DFT results

Calculations on F2 on the bare ruthenium (0001) surface (coverage 0.99 per nm², reacted: split into 2 × F (on Ru), 1 F-F bond opened) with vdW-DF2 yield a shortest adsorbate–surface F–Ru distance of 2.27 Å.
Calculations on MoF6 on the bare RuO2(110) surface (not dissociated, surface concentration 0.85E14 cm-2) with r2SCAN+rVV10 (remark: the slab's magnetism is unchecked; the slab's magnetism is probably much exaggerated; at best metastable, as a reacted form is lower in r2SCAN+rVV10) yield a shortest adsorbate–surface F–Ru distance of 2.06 Å and a largest change in d(Mo–F) from the free to the adsorbed molecule of 0.210 Å.